## Ru$_2$PtAl$_3$ (space group Cmmm)
HSE06 hybrid DFT results
remark: doubtful: the average over energy may be far from the value at the Fermi level itself, and can even change the other way
density of states within about 0.2 eV of the Fermi energy: 0.167 states/eV per atom

## NbRu$_5$Al$_4$ (space group P4/mmm)
WC+SOC results
density of states within about 0.2 eV of the Fermi energy: 0.622 states/eV per atom

## MnFe$_2$PtNi$_2$ (space group Pmmm)
SevenNet-l3i5 (machine-learned potential) results
remark: doubtful: it relaxed to a cell whose proportions differ from the given one's by over 8%; without LO-TO splitting
maximum zone-center phonon frequency (no LO-TO splitting): 246 cm^-1

## WVTe$_4$ (space group Cm)
r2SCAN+SOC results
density of states within about 0.2 eV of the Fermi energy: 0.418 states/eV per atom

## Fe$_3$CoN$_4$ (space group P$\bar{4}$3m)
rSCAN results
volume per atom: 9.3 A^3/atom

## NbRu$_2$Zn (space group Fm$\bar{3}$m), lattice parameters set to WRu$_2$Zn values
HSE06 hybrid DFT results
bulk modulus B: 280 GPa

## C$_{31}$H$_{27}$NO (space group P1), +1.2% biaxial strain parallel to (100)
rVV10 results
strain energy: 0.155 meV per atom
average in-plane stress (σ$_{xx}$ + σ$_{yy}$)/2 (tensile > 0): 0.200 GPa

## SnZnSi$_2$O$_6$ (space group R3), lattice parameters set to SnZnGe$_2$O$_6$ values
N12-SX results
optical reflectance for 589 nm light: 9.249 %
n at 589 nm: 1.874
imaginary refractive index (589 nm): 0.000
n at 193 nm: 2.156
imaginary refractive index (193 nm): 0.764

## Mg5Zr3 (space group I4/mmm), -4.5% biaxial strain in the (001) plane
HSE06 hybrid DFT results
volume per atom: 20.9 A^3/atom

## MnFeCo$_2$Ni$_4$ (space group Pmm2)
SevenNet-0 (machine-learned potential) results
G$_H$: 56.13 GPa
aggregate Young's modulus Y (VRH): 151.1 GPa
Poisson's ratio (Hill): 0.346
polycrystalline longitudinal elastic wave velocity v$_l$: 5.272 km/s
shear sound speed (polycrystalline): 2.556 km/s
elastic-constant Debye temperature T$_D$: 382.2 K

## SrCaAl$_2$O$_5$ (space group Cm)
r2SCAN meta-GGA results
remark: doubtful: it includes the strain energy of another functional's geometry
ΔH$_f$: -3.29 eV per atom

## Hg2SeS (space group P-4m2)
DFT-LDA results
ΔH$_f$: -0.25 eV per atom